DFT results

CuAgSn4 (C2/c, No. 15) by DFT (r2SCAN) → reflectance at a wavelength of 450 nm 76 %, reflectance at a wavelength of 550 nm 78 %, reflectance at a wavelength of 633 nm 78 %, reflectance at a wavelength of 650 nm 78 %
Co2RuInC (P4/mmm, No. 123) by DFT (r2SCAN) → reflectance at a wavelength of 450 nm 41 %, reflectance at a wavelength of 550 nm 50 %, reflectance at a wavelength of 633 nm 54 %, reflectance at a wavelength of 650 nm 54 %
Y4SbTe3 (I4/mmm, No. 139) by r2SCAN+rVV10 → reflectance at a wavelength of 450 nm 25 %, reflectance at a wavelength of 550 nm 19 %, reflectance at a wavelength of 633 nm 14 %, reflectance at a wavelength of 650 nm 14 %
Sc2HfIr9 (P4/mmm, No. 123) by DFT (r2SCAN) → reflectance at a wavelength of 450 nm 42 %, reflectance at a wavelength of 550 nm 61 %, reflectance at a wavelength of 633 nm 63 %, reflectance at a wavelength of 650 nm 62 %
Ta7Mo5 (Cmmm, No. 65) by DFT (r2SCAN) → reflectance at a wavelength of 450 nm 55 %, reflectance at a wavelength of 550 nm 55 %, reflectance at a wavelength of 633 nm 56 %, reflectance at a wavelength of 650 nm 57 %
BaGa2Sn4 (Cmmm) by DFT (r2SCAN) → reflectance at a wavelength of 450 nm 70 %, reflectance at a wavelength of 550 nm 68 %, reflectance at a wavelength of 633 nm 71 %, reflectance at a wavelength of 650 nm 71 %
NbMn4Fe (F-43m) by DFT (r2SCAN) → reflectance at a wavelength of 450 nm 60 %, reflectance at a wavelength of 550 nm 62 %, reflectance at a wavelength of 633 nm 61 %, reflectance at a wavelength of 650 nm 62 %
Sc2Mn3Ru (P6_3/mmc, No. 194) by DFT (r2SCAN) → reflectance at a wavelength of 450 nm 51 %, reflectance at a wavelength of 550 nm 55 %, reflectance at a wavelength of 633 nm 59 %, reflectance at a wavelength of 650 nm 59 %
CaMg9Zn3 (C2/m, No. 12) by DFT (r2SCAN) → reflectance at a wavelength of 450 nm 81 %, reflectance at a wavelength of 550 nm 81 %, reflectance at a wavelength of 633 nm 81 %, reflectance at a wavelength of 650 nm 81 %
YNiBi2 (P4/nmm, No. 129) by DFT (r2SCAN) → reflectance at a wavelength of 450 nm 48 %, reflectance at a wavelength of 550 nm 56 %, reflectance at a wavelength of 633 nm 48 %, reflectance at a wavelength of 650 nm 49 %
Zn5Ga4Al2 (C2/m, No. 12) by DFT (r2SCAN) → reflectance at a wavelength of 450 nm 84 %, reflectance at a wavelength of 550 nm 82 %, reflectance at a wavelength of 633 nm 83 %, reflectance at a wavelength of 650 nm 83 %
Sc3Cu4Ga2 (C2/m, No. 12) by DFT (r2SCAN) → reflectance at a wavelength of 450 nm 39 %, reflectance at a wavelength of 550 nm 50 %, reflectance at a wavelength of 633 nm 61 %, reflectance at a wavelength of 650 nm 62 %